monoclinic CuO6Sr4 (space group C2/c), element: O
functional: r²SCAN
formation energy of a surface O vacancy: 0.93 eV

rhombohedral BiLi4Nb3O12 (10-14) (space group R3)
functional: r²SCAN
E_surf: 0.9 J m-2

cubic IRuSb (201) (space group P213)
functional: r2SCAN+rVV10
E_surf: 1.1 J m-2

monoclinic Ag7F48GdV8 (space group C2/m)
functional: r²SCAN
ρ: 3.79 g/cm³
formation energy with respect to competing phases: 23 meV atom⁻¹
E_coh: 4.32 eV per atom